* TiSiC₂ (P6₃mc, #186): DFT (LDA) (remark: doubtful) harmonic average of the effective mass of holes over crystal directions 1.550 m_0
* InGa₂Al₅N₈ (P4̄2m, #111), (001)-plane biaxial strain: -0.5%: DFT-PBE (remark: doubtful) harmonic average of the effective mass of holes over crystal directions 0.558 m_0